Calculations on a surface Al atom (bonded to 3 N, and to C of the adsorbate; 0.2 Å above the adsorbate-free surface's top heavy atom) beside reacted hexafluorobutadiene (split into 3 × F (on Al) and C4F3 (on Al and N)) on clean AlN(10$\bar{1}$0) surface (surface concentration Γ = 1.08 nm⁻²) with r2SCAN+rVV10 (remark: other products may be lower) yield a minimum Al–N bond length of 1.88 Å, an Al-N bond length (max) of 1.96 Å and an Al(surface)-C(adsorbate) bond distance of 2.00 Å.
Calculations on an Al atom (bonded to 3 N, and to Ir of the surface) of intact adsorbed Al(NMe2)3 on clean Ir(111) (surface concentration Γ = 0.98 nm⁻²) with r2SCAN+rVV10 yield a minimum Al–N bond length of 1.81 Å, an Al-N bond length (max) of 1.93 Å, a bond length between adsorbate Al and surface Ir of 2.50 Å and a z − z(top heavy atom of the adsorbate-free surface) of 2.2 Å.